Computed values

Compound  Space group  System  Theory  Shortest Sb–N distance around Sb (×4) [Å]  Spring constant along the Sb–N axis for each of the 4 nearest N atoms [eV/Å²]
wurtzite InN  P6<sub>3</sub>mc  Sb<sub>In</sub> defect, q = +2  r²SCAN  2.03  12.0